Crystal  Space group  System  Functional  Remark  Result  lab value
GeSnO4  Cmmm  -  DFT-PBEsol  -  cell length a 6.451 Å; b-axis lattice constant 6.562 Å; cell length c 3.060 Å  -
Ba4SnPbO8  Cmmm  -  DFT-PBEsol  doubtful: it includes the strain energy of another functional's geometry  formation enthalpy -2.25 eV/atom  -
AlBN2  R3m  silicon incorporated on the nitrogen sublattice (Si_{N}) (site 4 of 4), 1/16 substitution  MACE-MPA-0 (machine-learned potential)  -  ΔE_sub 4.67 eV  -
LiAlC2O6  R-3  -  mBJ  -  calculated widest band gap in the vicinity of the Fermi level 7.104 eV; calculated gap between the highest occupied and lowest unoccupied levels 7.104 eV  -
rock salt BaTe(110)  Fm-3m  12.5 Å thick film  revPBE+D3(BJ)  -  electron affinity 2.42 eV  BaTe (cubic, Fm-3m): electron affinity 1.43 eV (298 K)
YLuCl6  P-6  neutral yttrium self-interstitial (Y_{i}), periodic cell with 24 atoms  DFT-r2SCAN  -  maximum host-atom displacement 0.228 Å  -
ReRu(10-10)  P-3m1  7.1 Å thick film  DFT-PBEsol  -  E_vac − EF 4.94 eV  -
WTeO6(10-10)  R-3  4.4 Å thick film  DFT-PBE  -  ionization potential 8.55 eV  -
InGa2AlO6  R3  neutral gallium vacancy (V_{Ga}) (site 1 of 2), periodic cell with 40 atoms  BLYP  -  net spin magnetisation per cell 3 μ_B; maximum spin magnetic moment on a single atom 0.407 μ_B  -
Li9BiSb2  Immm  -  HSE06@PBE  -  calculated band gap 1.04 eV  -
InGa2AlP4(010)  Cm  9.9 Å thick film  MACE-MPA-0 (machine-learned potential)  -  specific surface energy 0.68 J/m2  -
ordered K2Se1.5S1.5  P1  -  DFT-PBEsol  -  K0 17 GPa  -
orthorhombic PtSi(001)  -  8.9 Å thick film  BLYP  doubtful: it includes the strain energy of another functional's geometry  specific surface energy 0.91 J/m2  -
AgCu2(10-10)  P-3m1  7.0 Å thick film  DFT-r2SCAN  -  mean NN distance 2.515 Å; z_max − z_min of the slab's atomic positions 5.471 Å; smallest interatomic separation 2.439 Å  -
1T-PtS2  -  atomically thin sheet, 3-layer  HSE06@PBE  -  calculated minimum direct energy gap 1.731 eV  -
Mo2C  Pbcn  (001) surface, 7.8 Å film  DFT-PBEsol  -  specific surface energy 3.59 J/m2  -
ordered Si0.5Ge0.5(100)  Iba2  H-terminated 6.8 Å slab  DFT-PBEsol  -  γ (relative to bulk and molecular H2) 0.227 J/m2  -
Zn2SiO4  I-42d  Sb substituting for Zn, 1 in 8  DFT-PBEsol  doubtful: the moment doesn't fit the electron count, so bands are partly filled on this k-mesh  net spin magnetisation per cell 0.778 μ_B; maximum spin magnetic moment on a single atom 0.101 μ_B  -
NbAl12(001)  Im-3  11.4 Å thick film  DFT-PBEsol  -  specific surface energy 1.19 J/m2  -
Pb4Zr2HfSnO12  I4mm  -  DFT-PBE  doubtful: the cell and its end members may not have kept one structure  mixing energy relative to Pb2ZrSnO6 and Pb2ZrHfO6 in the P4mm structure -3.892 meV per atom  -
ordered MoS1.5Se0.5  C2/m  atomically thin sheet, layer count 1  PET-MAD-S 1.6+D3(BJ) (machine-learned potential)  -  formation enthalpy -0.91 eV/atom  -
Mg4SeTe3  Cm  (010) surface, 11.3 Å film  DFT-PBE  -  calculated band gap 2.46 eV  -
B2NP  R3m  (11-20) surface, 7.3 Å film  revPBE  doubtful: it includes the strain energy of another functional's geometry  specific surface energy 0.42 J/m2  -
MgCd2Zn3O6  P3m1  -  MACE-MPA-0 (machine-learned potential)  -  Voigt–Reuss–Hill shear modulus 30.23 GPa; Young's modulus (Voigt–Reuss–Hill average) 82.70 GPa; c11 143.0 GPa; c12 80.92 GPa; c13 78.53 GPa; c33 182.0 GPa  -